Simulation summary

compound; symmetry; functional; V/N [A^3/atom]
Fe5GaSi4; R-3m; r2SCAN; 10.4